formula, case, method, remark, result
CO adsorbed on Pt(111), slab area 1.29 × 10⁻¹⁴ cm² per cell, optB88-vdW//rev-vdW-DF2, "the surface itself rearranges; a forced packing, past saturation", "coverage-averaged adsorption energy at 15.5/nm², per adsorbate, negative when stable -0.81 eV"
C₆H₆ adlayer on the Si/Ti-terminated C54-TiSi₂(131) surface (a < b < c), slab area 1.84 × 10⁻¹⁴ cm² per cell, rev-vdW-DF2, "not checked against measurements; at best metastable in rev-vdW-DF2; a forced packing, past saturation", "coverage-averaged adsorption energy at 3.3/nm², per adsorbate, negative when stable -0.53 eV"
IrAl(110) slab with Al/Ir termination and a NO adsorbate layer, slab area 1.02 × 10⁻¹⁴ cm² per cell, r2SCAN+rVV10//rev-vdW-DF2, "not checked against measurements; may be too high, as it was run without spin", "coverage-averaged adsorption energy at 1.0/nm², per adsorbate, negative when stable -2.02 eV; coverage-averaged adsorption energy at 3.9/nm², per adsorbate, negative when stable -1.91 eV; coverage-averaged adsorption energy at 5.9/nm², per adsorbate, negative when stable -1.82 eV; coverage-averaged adsorption energy at 7.8/nm², per adsorbate, negative when stable -1.78 eV; coverage-averaged adsorption energy at 11.7/nm², per adsorbate, negative when stable -1.42 eV"
PhEt overlayer on Ru(0001), "1.02 nm² cell, PhEt: ethylbenzene", RPBE//rev-vdW-DF2, not checked against measurements, "coverage-averaged adsorption energy at 1.0/nm², per adsorbate, negative when stable -0.52 eV; coverage-averaged adsorption energy at 2.0/nm², per adsorbate, negative when stable 0.07 eV; coverage-averaged adsorption energy at 2.9/nm², per adsorbate, negative when stable 0.83 eV"
an adlayer of NO on Si-terminated CoSi2(111), 1.12 nm² cell, optB88-vdW//rev-vdW-DF2, not checked against measurements, "coverage-averaged adsorption energy at 0.9/nm², per adsorbate, negative when stable -1.73 eV"
an adlayer of CH3 on Cu(111), 0.9 nm² cell, r2SCAN+rVV10//rev-vdW-DF2, -, "coverage-averaged adsorption energy at 1.1/nm², per adsorbate, negative when stable -1.69 eV; coverage-averaged adsorption energy at 3.3/nm², per adsorbate, negative when stable -1.69 eV; coverage-averaged adsorption energy at 4.4/nm², per adsorbate, negative when stable -1.69 eV; coverage-averaged adsorption energy at 5.5/nm², per adsorbate, negative when stable -1.65 eV; coverage-averaged adsorption energy at 6.7/nm², per adsorbate, negative when stable -1.63 eV; coverage-averaged adsorption energy at 7.8/nm², per adsorbate, negative when stable -1.60 eV"
CH₃ adsorbed on Mo(110), slab area 1.12 × 10⁻¹⁴ cm² per cell, RPBE//rev-vdW-DF2, "at best metastable in rev-vdW-DF2; a forced packing, past saturation", "coverage-averaged adsorption energy at 12.5/nm², per adsorbate, negative when stable -0.82 eV"
AlCl adsorbed on Ir(111), slab area 1.03 × 10⁻¹⁴ cm² per cell, rev-vdW-DF2, not checked against measurements, "coverage-averaged adsorption energy at 1.0/nm², per adsorbate, negative when stable -3.56 eV; coverage-averaged adsorption energy at 7.8/nm², per adsorbate, negative when stable -3.71 eV; coverage-averaged adsorption energy at 8.7/nm², per adsorbate, negative when stable -3.53 eV; coverage-averaged adsorption energy at 9.7/nm², per adsorbate, negative when stable -3.42 eV; coverage-averaged adsorption energy at 10.7/nm², per adsorbate, negative when stable -3.24 eV"
an adlayer of CH3 on Al/Rh-terminated RhAl(110), 1.01 nm² cell, rev-vdW-DF2, "not checked against measurements; a forced packing, past saturation", "coverage-averaged adsorption energy at 11.9/nm², per adsorbate, negative when stable -1.29 eV"
NO adlayer on the Si-terminated Mo₃Si(110) surface, slab area 1.35 × 10⁻¹⁴ cm² per cell, r2SCAN+rVV10//rev-vdW-DF2, "not checked against measurements; may be too high, as it was run without spin", "coverage-averaged adsorption energy at 0.7/nm², per adsorbate, negative when stable -2.17 eV; coverage-averaged adsorption energy at 3.0/nm², per adsorbate, negative when stable -2.18 eV; coverage-averaged adsorption energy at 5.9/nm², per adsorbate, negative when stable -2.17 eV; coverage-averaged adsorption energy at 8.9/nm², per adsorbate, negative when stable -2.09 eV"
layer of surface-bound NH₃ on (021)-oriented ZrSi₂ with silicon termination (unit cell with c < a < b), slab area 0.92 × 10⁻¹⁴ cm² per cell, RPBE//rev-vdW-DF2, not checked against measurements, "coverage-averaged adsorption energy at 1.1/nm², per adsorbate, negative when stable -0.51 eV; coverage-averaged adsorption energy at 2.2/nm², per adsorbate, negative when stable -0.41 eV; coverage-averaged adsorption energy at 3.3/nm², per adsorbate, negative when stable -0.29 eV; coverage-averaged adsorption energy at 4.4/nm², per adsorbate, negative when stable -0.20 eV; coverage-averaged adsorption energy at 5.5/nm², per adsorbate, negative when stable -0.09 eV; coverage-averaged adsorption energy at 6.6/nm², per adsorbate, negative when stable 0.00 eV"
Si-terminated IrSi(011) bearing a NO adlayer (axes b < a < c), slab area 1.57 × 10⁻¹⁴ cm² per cell, r2SCAN+rVV10//rev-vdW-DF2, "not checked against measurements; lies above a mixture of thinner and denser layers in rev-vdW-DF2; may be too high, as it was run without spin", "coverage-averaged adsorption energy at 5.1/nm², per adsorbate, negative when stable -1.73 eV"
CH₃/γ-TiAl(110) (Al-terminated), slab area 1.37 × 10⁻¹⁴ cm² per cell, optB88-vdW//rev-vdW-DF2, not checked against measurements; the surface itself rearranges; at best metastable in rev-vdW-DF2, "coverage-averaged adsorption energy at 8.8/nm², per adsorbate, negative when stable -1.93 eV; coverage-averaged adsorption energy at 11.7/nm², per adsorbate, negative when stable -1.80 eV; coverage-averaged adsorption energy at 14.6/nm², per adsorbate, negative when stable -1.37 eV"
C₂H₄ adsorbed on Rh(211), slab area 1.07 × 10⁻¹⁴ cm² per cell, r2SCAN+rVV10//rev-vdW-DF2, "a forced packing, past saturation; the slab's lower magnetic state isn't used", "coverage-averaged adsorption energy at 7.5/nm², per adsorbate, negative when stable -1.03 eV"
NO adlayer on the Al-terminated Al₃Ta(110) surface, slab area 1.4 × 10⁻¹⁴ cm² per cell, rev-vdW-DF2, not checked against measurements, "coverage-averaged adsorption energy at 0.7/nm², per adsorbate, negative when stable -2.57 eV"
adsorbed CH₃ layer on the Si-terminated (210) surface of TiSi (lattice constants b < c < a), slab area 0.97 × 10⁻¹⁴ cm² per cell, optB88-vdW//rev-vdW-DF2, not checked against measurements, "coverage-averaged adsorption energy at 1.0/nm², per adsorbate, negative when stable -1.98 eV"
Zn/W(110) adlayer system with atomic Zn, slab area 1.14 × 10⁻¹⁴ cm² per cell, rev-vdW-DF2, not checked against measurements; lies above a mixture of thinner and denser layers in rev-vdW-DF2, "coverage-averaged adsorption energy at 2.6/nm², per adsorbate, negative when stable -1.59 eV; coverage-averaged adsorption energy at 5.3/nm², per adsorbate, negative when stable -1.69 eV; coverage-averaged adsorption energy at 7.9/nm², per adsorbate, negative when stable -1.74 eV; coverage-averaged adsorption energy at 10.5/nm², per adsorbate, negative when stable -1.80 eV; coverage-averaged adsorption energy at 16.7/nm², per adsorbate, negative when stable -1.67 eV"
CO adlayer on the Al-terminated Al₃Ti(110) surface, slab area 1.4 × 10⁻¹⁴ cm² per cell, r2SCAN+rVV10//rev-vdW-DF2, not checked against measurements, "coverage-averaged adsorption energy at 0.7/nm², per adsorbate, negative when stable -1.29 eV; coverage-averaged adsorption energy at 2.1/nm², per adsorbate, negative when stable -1.22 eV; coverage-averaged adsorption energy at 4.3/nm², per adsorbate, negative when stable -1.10 eV"
CoAl(110) slab with Al/Co termination and a NH₃ adsorbate layer, slab area 0.91 × 10⁻¹⁴ cm² per cell, RPBE//rev-vdW-DF2, not checked against measurements, "coverage-averaged adsorption energy at 1.1/nm², per adsorbate, negative when stable -0.49 eV; coverage-averaged adsorption energy at 2.2/nm², per adsorbate, negative when stable -0.41 eV; coverage-averaged adsorption energy at 3.3/nm², per adsorbate, negative when stable -0.31 eV; coverage-averaged adsorption energy at 4.4/nm², per adsorbate, negative when stable -0.25 eV; coverage-averaged adsorption energy at 5.5/nm², per adsorbate, negative when stable -0.13 eV; coverage-averaged adsorption energy at 6.6/nm², per adsorbate, negative when stable -0.02 eV"
NH₃ adsorbed on Co(0001), slab area 0.85 × 10⁻¹⁴ cm² per cell, optB88-vdW//rev-vdW-DF2, not checked against measurements, "coverage-averaged adsorption energy at 1.2/nm², per adsorbate, negative when stable -0.90 eV; coverage-averaged adsorption energy at 2.4/nm², per adsorbate, negative when stable -0.80 eV; coverage-averaged adsorption energy at 3.5/nm², per adsorbate, negative when stable -0.71 eV; coverage-averaged adsorption energy at 4.7/nm², per adsorbate, negative when stable -0.64 eV; coverage-averaged adsorption energy at 5.9/nm², per adsorbate, negative when stable -0.53 eV"
Al₃Sc(111) slab with Al/Sc termination and a CO adsorbate layer, slab area 1.16 × 10⁻¹⁴ cm² per cell, r2SCAN+rVV10//rev-vdW-DF2, not checked against measurements; at best metastable in rev-vdW-DF2, "coverage-averaged adsorption energy at 0.9/nm², per adsorbate, negative when stable -1.15 eV; coverage-averaged adsorption energy at 12.1/nm², per adsorbate, negative when stable -0.77 eV; coverage-averaged adsorption energy at 13.8/nm², per adsorbate, negative when stable -0.70 eV"
an adlayer of CH3 on N/Ti-terminated TiN(100), 1.07 nm² cell, rev-vdW-DF2, "not checked against measurements; the surface itself rearranges; a forced packing, past saturation", "coverage-averaged adsorption energy at 11.2/nm², per adsorbate, negative when stable -1.15 eV; coverage-averaged adsorption energy at 12.1/nm², per adsorbate, negative when stable -0.64 eV"
CoSi(100) slab with Co/Si termination and a CO adsorbate layer, slab area 1.17 × 10⁻¹⁴ cm² per cell, rev-vdW-DF2, not checked against measurements, "coverage-averaged adsorption energy at 0.9/nm², per adsorbate, negative when stable -2.08 eV; coverage-averaged adsorption energy at 3.4/nm², per adsorbate, negative when stable -2.09 eV; coverage-averaged adsorption energy at 5.1/nm², per adsorbate, negative when stable -2.09 eV; coverage-averaged adsorption energy at 6.0/nm², per adsorbate, negative when stable -1.89 eV; coverage-averaged adsorption energy at 8.5/nm², per adsorbate, negative when stable -1.47 eV; coverage-averaged adsorption energy at 10.2/nm², per adsorbate, negative when stable -1.29 eV"
an adlayer of NO on Si-terminated HfSi(210) (axes b < c < a), 1.07 nm² cell, r2SCAN+rVV10//rev-vdW-DF2, "not checked against measurements; the surface itself rearranges; may be too high, as it was run without spin", "coverage-averaged adsorption energy at 11.2/nm², per adsorbate, negative when stable -2.14 eV"